DFT results

wurtzite AlN with Lu on 16.7% of the cation sites, (0001) film at -3% biaxial strain, one quasi-random Al40Lu8N48 cell, lowest unconstrained path found for polarization reversal in 48 formula units
functional: r²SCAN+rVV10
V/N$_{cation}$ at the transition state: 22.14 Å^3
c/a ratio at the transition state: 1.699
calculated band gap (at the transition state): 3.7 eV

polar orthorhombic (Pca21) Hf0.5Zr0.5O2 with Ca on 3.12% of the cation sites and compensating vacancies on 1.56% of the O sites, (111) film at +2% biaxial strain, one quasi-random Zr16Hf15CaO63 cell, single domain, axis 1 the long one and 3 along the polarization as counted from fluorite
functional: r²SCAN
remark: not checked against measurements
stiffness matrix element C44: 77 GPa
stiffness matrix element C55: 57 GPa
stiffness matrix element C66: 95 GPa

A15 Mo3Ge (Pm-3n)
functional: RPBE
remark: not checked against measurements
ballistic-limit conductance per cross-sectional area, current crossing the (001) plane: 0.798 ×10¹⁵ S/m²
ballistic-limit conductance per cross-sectional area, current crossing the (110) plane: 0.764 ×10¹⁵ S/m²
ballistic-limit conductance per cross-sectional area, current crossing the (111) plane: 0.765 ×10¹⁵ S/m²
orientation-averaged ballistic conductance per unit area: 0.777 ×10¹⁵ S/m²

Ir growth on Ir(111) by thermal ALD, half-cycle A: IrCl3, half-cycle B: O2, doses: 10 Pa for 2 s then 100 Pa for 10 s, with 5 s purges
functional: a mean-field microkinetic model on RPBE//rev-vdW-DF2 (worse than guessing on published processes)
remark: this model missed its lab check; etching; that may be false, as this functional puts deposition too far uphill; etching may be this functional's error
net per-cycle Ir growth at 200 °C: -31 atoms/nm²
net per-cycle Ir growth at 300 °C: -12000 atoms/nm²
net per-cycle Ir growth at 400 °C: -48000 atoms/nm²

F adsorbed on clean Ge(100)-p(2×2) with tilted dimers, 7.8 atoms/nm², surface area of 1.28 nm² per cell
functional: RPBE//r²SCAN+rVV10
remark: a rebuilt layer, which a real surface needn't reach; r2SCAN+rVV10 missed its lab check on level shifts
vacuum level offset between the modified and unmodified surfaces (modified minus unmodified), referenced to the bulk-like region of the slab: 1.90 eV

free-standing Hf$_{0.5}$Zr$_{0.5}$O$_{2}$ slab (parent phase: antipolar orthorhombic Pbca, orientation: (100), cation layers: 6), indexed on a 10.0 × 5.2 × 5.1 Å cell, Hf and Zr in alternate planes, in-plane lattice relaxed, with areas as cut, bare
functional: one-shot HSE06 on r²SCAN+rVV10 orbitals and geometries
remark: not checked against measurements; the k-mesh can miss a band edge
IP (average of both sides): 8.20 eV
average electron affinity (EA) of the top and bottom surfaces: 2.88 eV
calculated band gap (counting any surface states): 5.3 eV

amorphous Al$_{2}$O$_{3}$ with 7.2×10¹⁴ OH/cm², reaction [C2H3O2]* + WCl5 → Cl* + [C2H3O2]WCl4* at a full inhibitor layer of acetic acid (bound by AcOH + OH* → C2H3O2* + H2O; 5.4 per nm²), 1.11 nm² periodic slab, gas held at 10 Pa
functional: transition-state theory on rev-vdW-DF2//r²SCAN+rVV10
remark: not checked against measurements; from a constrained structure, not a true saddle; one patch of a glass that a learned potential made; the reference layer relaxed to a lower form; the slab has a lower form; with estimated vibrations
Arrhenius activation energy of the reaction from the adsorbed state at 400 °C: 2.27 eV
log10 of the rate constant from the adsorbed state in s⁻¹ at 400 °C: -3.7
log₁₀ of the forward reaction rate per surface site (s⁻¹) at 400 °C, back reaction ignored: -10.9

perovskite-type SrTiO$_{3}$ in which calcium replaces 4 of the strontium atoms in 8 formula units, one quasi-random cell, (110) film at -2% biaxial strain, space group Pm
functional: GGA-PBEsol
remark: not checked against measurements; for one orientation of the dopants
average in-plane stress (tensile positive): -6.6 GPa

the reaction cyclo[CCH(O)CH2CH2CCHCHCH]* → CCHCHCHCCH2CH2CHO* on Rh(111)
functional: rev-vdW-DF2
remark: not checked against measurements
reaction energy relative to isolated adsorbed species, without coadsorbate interactions: -0.06 eV

amorphous InGaZnO$_{4}$, Zn atom (bonded to 4 O; to 5 O without the defect; 2.32 Å from the defect) at an O vacancy (charge +2; the missing O was bonded to 1 Ga and 3 Zn; nearest metals Zn at 2.1 Å, Zn at 2.1 Å, Ga at 2.1 Å, Zn at 2.3 Å and Ga at 3.1 Å)
functional: HSE06 on r²SCAN geometries
remark: such values missed their lab check; a learned potential made the glass
⁶⁷Zn quadrupolar coupling constant C_Q: -32.8 MHz

Ta(110) bearing 3.3 terrace Cl per nm², etch step *TaCl4 + *Cl → TaCl5(g) (the Ta is an adatom, and takes Cl from the terrace), surface area of 1.23 nm² per cell
functional: r²SCAN+rVV10
remark: not checked against measurements; its electronic state is in doubt
E$_{rxn}$ to the adsorbed product (lowest-energy configuration found): 0.94 eV
ΔE$_{des}$ of the volatile product from its most stable adsorbed configuration located: 4.99 eV

Al (Fm$\bar{3}$m), under [110] uniaxial compressive stress
functional: r²SCAN
Young's modulus E in the linear elastic regime: 117 GPa

free pair of neutral rubidium and iridium atoms, lowest electronic state found, head-on collision, vs. center-of-mass energy
functional: scalar-relativistic Hartree-Fock
remark: not checked against measurements; lacks spin-orbit coupling, which matters here
r$_{min}$ at 1 eV: 2.394 Å
r$_{min}$ at 3 eV: 2.082 Å
r$_{min}$ at 10 eV: 1.740 Å
r$_{min}$ at 30 eV: 1.466 Å
r$_{min}$ at 100 eV: 1.187 Å

C2H2 adsorbed on Al/Ni-terminated NiAl(110)
functional: rev-vdW-DF2
change in zero-point energy upon adsorption: 0.08 eV
net Bader charge of the adsorbate: -1.50 e
adsorption-induced work function change at a coverage of one adsorbate per 0.94 nm²: -0.32 eV
highest unscaled harmonic adsorbate frequency ω$_{max}$: 2956 1/cm

a-SiO$_{2}$, one HCl molecule, saddle-point configuration at one amorphous cell's Si8O8 ring bottleneck, nearest atom 2.03 Å from the center in the gas-free matrix, minimum penetrant–matrix distance H–O 1.91 Å
functional: r²SCAN+rVV10
remark: a learned potential made the glass
net AIM charge on the molecule: 0.00 e
molecular bond length: 1.287 Å
displacement of the most displaced atom of the amorphous host: 0.73 Å
host strain energy: 0.85 eV

oxygen vacancy near the Al$_{2}$O$_{3}$/Al$_{0.25}$Ga$_{0.75}$N(0001) interface, 2.9 Å into amorphous Al$_{2}$O$_{3}$ from interface 2 (N face, (000$\bar{1}$), of Al$_{0.25}$Ga$_{0.75}$N), site bonded to 3 Al
functional: HSE
remark: one site in one model; a metastable level; includes a wider rearrangement of the stack; a lower structure may be missing; this method missed its lab check; includes rebonding
offset ΔQ of the potential energy minima in the configuration coordinate diagram, +2/+1: 17.0 amu^½ Å

2L H-MoTe$_{2}$ (parallel, AbA BcB), -2% equibiaxial strain, bottom-up stacking notation, uppercase anions
functional: DFT-LDA
remark: not checked against measurements
valence band edge E$_{v}$ relative to the vacuum above the top surface: -4.970 eV
E$_{CBM}$ − E$_{vac}$ (top side): -4.128 eV

amorphous In-Ga-Zn-O (In:Ga:Zn = 3:1:1), In atom (bonded to 5 O; to 6 O without the defect; 2.99 Å from the defect) at interstitial H (charge -1; as a hydroxyl; nearest metals Ga at 2.3 Å, In at 2.5 Å, In at 2.5 Å, In at 2.8 Å and Ga at 2.9 Å)
functional: r²SCAN
remark: not checked against measurements; a learned potential made the glass; it may ionize in a larger cell; metals trap two of the electrons, and in HSE06 such forms are almost never as stable as charge +1; includes a lasting rearrangement of the glass; without the cell's charged background, about 0.2 eV higher per unit of positive charge; with the core hole its sign may differ
initial-state In 1s core-level binding energy shift relative to the In average in the defect-free film: -0.08 eV
initial-state In 1s core-level shift (CLS) from the same atom's binding energy in the pristine structure: -0.14 eV

V_O + N near the interface of a-SiO$_{2}$ on a-InGaZnO$_{4}$, within non-crystalline InGaZnO$_{4}$, 2.2 Å from interface no. 1
functional: HSE
remark: one site in one model
total spin moment in charge state +3: 2 Bohr magnetons
shortest bond length of the N atom, to O, charge state +3: 1.231 Å
net atomic charge on the N atom from IAO population analysis, charge state +3: -0.24 e
largest atomic Hirshfeld spin population, on N, charge state +3: 1.01 Bohr magnetons

decomposition of surface-bound CH$_{3}$C(O)CHC(CH$_{2}$)O to surface-bound CH$_{3}$C(O)CHCCH$_{2}$ and oxygen adatom on Mo(321)
functional: rev-vdW-DF2
r(C···O) of the scissile bond in the transition structure: 1.91 Å
rigid-slab imaginary frequency at the first-order saddle point, given as a positive number: 450 1/cm
q$_{Bader}$(ads) at the TS: -1.90 e
zero-point energy correction to the forward activation energy: -0.05 eV

gaseous ZnHCl, name: chlorohydridozinc
functional: r²SCAN-D4//ωB97X-D3(BJ)
remark: not checked against measurements
vertical IE: 11.40 eV
adiabatic IP: 11.37 eV
adiabatic electron affinity (AEA): 0.38 eV
anion vertical detachment energy: 1.48 eV

otherwise adsorbate-free AlAs(110) surface, reaction PH3(g) + CH3* → PH2* + CH4(g) (exchange with a surface group; the molecule's H atom bonds to the surface group's C atom, and the rest of the molecule stays on the surface) at a surface Al atom, neighbouring As capped by H, 1.36 nm² simulation cell
functional: rev-vdW-DF2//r²SCAN+rVV10
remark: not checked against measurements
energy of adsorption before reaction, with negative values for bound states: -0.97 eV
E$_{rxn}$ (separated products vs. separated reactants): -0.59 eV
E(adsorbed products) − E(separated reactants), before desorption: -0.78 eV
desorption energy of the gaseous product: 0.19 eV

amorphous In-Ga oxide (In:Ga = 1:5), Ga atom (neighbours O at 1.85, 1.86, 1.90 and 1.92 Å; H at 2.06 Å; nearest metal Ga at 3.00 Å; 2.06 Å from the defect) at an O vacancy holding two H (charge +1; as two H on metals; the missing O was bonded to 1 In and 3 Ga; nearest metals Ga at 2.1 Å, Ga at 2.3 Å, In at 2.3 Å, Ga at 2.9 Å and In at 3.6 Å)
functional: r²SCAN
remark: a learned potential made the glass; the structure isn't a minimum in HSE06; this form is never the stable one in HSE06
local s spin magnetization inside the PAW sphere: -0.007 electrons
p-electron spin moment of the atom within its PAW sphere: 0.003 electrons
l = 2 spin population in the atom's PAW augmentation sphere: 0.016 electrons

amorphous In-Ga-Zn oxide (In:Ga:Zn = 2:1:1), Ga atom (bonded to 4 O; 2.33 Å from the defect) at an O vacancy holding two H (charge +2; as one H on metal and a hydroxyl; the missing O was bonded to 1 In, 1 Ga and 2 Zn; nearest metals In at 1.8 Å, Zn at 2.0 Å, Zn at 2.2 Å, Ga at 2.4 Å and Zn at 3.6 Å)
functional: r²SCAN
remark: such values missed their lab check; a learned potential made the glass
C_Q(⁷¹Ga): 20.5 MHz
η$_{Q}$: 0.46

beta-Si3N4 (P63/m), Hg on Si's site, net spin 1 μB at charge -1 and 0 μB at charge -2
functional: HISS
remark: such values missed their lab check
vertical PL energy, conduction band electron captured by the defect at q = -1: 4.03 eV
E$_{opt}$ (vertical), electron photoionization to the conduction band from charge -2: 5.33 eV
vertical optical emission energy, defect to valence band, charge -2 before capture: 1.29 eV
Franck-Condon photoionization energy for hole release from charge -1: 2.60 eV

P21/c monoclinic phase of Hf$_{0.5}$Zr$_{0.5}$O$_{2}$ with Si dopants occupying 9.38% of cation sites, zero external stress, random alloy modelled by one Zr$_{15}$Hf$_{14}$Si$_{3}$O$_{64}$ SQS
functional: r²SCAN
remark: not checked against measurements; the monoclinic phase is strongly distorted
smallest of the three pseudocubic lattice parameters: 5.088 Å
intermediate pseudocubic lattice parameter: 5.109 Å
largest pseudocubic lattice parameter: 5.368 Å

gaseous CuO2⁻, triplet, anion of: copper dioxide
functional: ωB97X-D3(BJ)
Hirshfeld charge on Cu: 0.17 e
net charge on each O atom from Hirshfeld population analysis: -0.58 e
Hirshfeld spin population on the Cu atom: 0.34
Hirshfeld spin population per O atom: 0.83

bare, unpassivated (110) RuAl, C atom (in C4H10AlO; bonded to 3 H and Al) of reacted AlMe2(OiPr) (split into C4H10AlO (on Al and Ru) and CH3 (on Ru)), at a coverage of 1.00/nm²
functional: r²SCAN on r²SCAN+rVV10 geometries
remark: other products may be lower; the hole is probably overscreened in this small cell
QTAIM charge of C in the presence of the core hole, including the hole's charge: -1.33 e
increase in the adsorbate's Bader electron population with the core hole (an overestimate of the charge transfer): 0.60

SiF$_{3}$(NHSiH$_{3}$) + H$_{2}$SO$_{4}$ reaction leading to SiH$_{3}$(NH$_{2}$) + SiF$_{3}$(OS(O)$_{2}$(OH)) in an aqueous medium, pure water as a continuum only, non-dissociated solutes at 1 mol/L
functional: DLPNO-CCSD(T)/CBS//B3LYP-D4 plus ωB97M-V/SMD solvation
remark: checked against only a few measurements
ΔG at 25 °C: 17.5 kJ mol⁻¹

amorphous In-Ga-Zn oxide (In:Ga:Zn = 1:1:2), In atom (bonded to 6 O; to 5 O without the defect; 3.14 Å from the defect) at interstitial H (charge -1; as a hydroxyl; nearest metals Ga at 2.3 Å, Zn at 2.4 Å, Zn at 2.5 Å, Ga at 2.6 Å and In at 2.8 Å)
functional: r²SCAN
remark: not checked against measurements; a learned potential made the glass; metals trap two of the electrons, and in HSE06 such forms are almost never as stable as charge +1; includes a lasting rearrangement of the glass; without the cell's charged background, about 0.2 eV higher per unit of positive charge; with the core hole its sign may differ
initial-state In 1s core-level binding energy shift relative to the In average in the defect-free film: -0.07 eV
initial-state In 1s core-level shift (CLS) from the same atom's binding energy in the pristine structure: -0.29 eV

the gas-phase dissociation AlCl3(C2H4) → AlCl2(C2H4) + Cl
functional: CCSD(T)//ωB97X-D3(BJ)
remark: not checked against measurements
BDE(0 K): 4.48 eV

electron-induced heterolytic cleavage OsH$_{4}$ → OsH$_{3}$⁺ + H⁻ in the gas phase
functional: PBE0-D3(BJ)//ωB97X-D3(BJ)
remark: not checked against measurements
minimum energy thermochemically required for the reaction at 0 K: 10.72 eV